DFT results

Calculations on ThPaPt2 (space group P21/c) with DFT (r2SCAN) yield a Fermi velocity of 2.20 10⁵ m/s.
Calculations on Ta3Sn (space group Pm-3n) with DFT (r2SCAN) yield a Fermi velocity of 2.84 10⁵ m/s.
With DFT (r2SCAN), we obtain for LuNiGe2Si (space group Cmmm) a Fermi velocity of 7.01 10⁵ m/s.
Calculations on scandium nickel silicide (ScNiSi3) (space group Cmmm) with DFT (r2SCAN) yield a Fermi velocity of 6.44 10⁵ m/s.